Computed values

## Li2MnBr2Cl2 in Cmmm, 1 + 1 superlattice
WC results
remark: doubtful
hole effective mass (harmonic mean over directions): 1.521 m_0

## Zn2SSe in I-42d
PBEsol results
hole effective mass (harmonic mean over directions): 0.361 m_0

## SnCs2GeCl2Br4 in No. 8, 1 + 1 superlattice
PBEsol results
hole effective mass (harmonic mean over directions): 0.053 m_0

## VGdO4 in No. 141
HISS results
remark: doubtful
hole effective mass (harmonic mean over directions): 5.095 m_0

## AgCuZrS3 in Cmcm
r2SCAN results
hole effective mass (harmonic mean over directions): 0.632 m_0

## MgSr2H6 in No. 164
LMBJ results
hole effective mass (harmonic mean over directions): 0.768 m_0

## BaHOCl in P63mc
PBEsol results
remark: doubtful
hole effective mass (harmonic mean over directions): 3.347 m_0

## WMoBa2O8 in No. 13, 2 + 2 superlattice
PBEsol results
remark: doubtful
hole effective mass (harmonic mean over directions): 3.041 m_0